Compound; Space group; System; Functional; Remark; Substitutional energy [eV]
Ni1 Pt1 Rh2; P4/mmm, No. 123; copper substitutional on nickel, 1 in 8; SevenNet-l3i5 (machine-learned potential); -; 0.08
KLaFe2O6; P4/mmm; Zn substituting for Fe, 1 in 8; MS0; doubtful: it includes the strain energy of another functional's geometry; 1.00